DFT results

When the vacancy–Li complex (V_N–Li_Al) in AlN (charge +2, spin 1/2, about Cs symmetry, nucleus: Al with 4 N at 1.86 to 1.90 Å, 1.9 Å from the atom with the most spin, mean of 2 alike) is calculated with PBEsol on HSE06 geometries, the quadrupole coupling eQVzz/h of ²⁷Al is 4.63 MHz and the net spin on the atom (in its Voronoi cell) is -0.001 electrons.
We ran PBEsol on HSE06 geometries on the H–Hf complex (H_i–Hf_Al) in corundum (Al2O3) (charge +1, spin 1/2, about C1 symmetry, nucleus: Al with 6 O at 1.89 to 1.93 Å and 1 H at 1.93 Å, 1.93 Å from the atom with the most spin) (remark: this charge is never the stable one) and found that its quadrupole coupling eQVzz/h of ²⁷Al is 0.64 MHz and its net spin on the atom (in its Voronoi cell) is -0.001 electrons.